DFT results

* GeSi3 (P-4m2), interstitial B, an ordered alloy: DD-RSH-CAM (remark: this charge state isn't settled) d_min(B–Si), q = -1 1.98 Å
* Si2ON2 (Cmc21), B on O's site: HSE06 d_min(B–Si), q = -1 1.86 Å, distance of the B atom from the lattice site, charge -1 0.49 Å, d_min(B–Si), q = -2 1.86 Å, distance of the B atom from the lattice site, charge -2 0.56 Å